Calculated properties

| Compound | Symmetry | Method | Calculated bandgap [eV] |
|---|---|---|---|
| Ba2Au6In | Fm-3m | DFT (PBEsol) | 0.00 |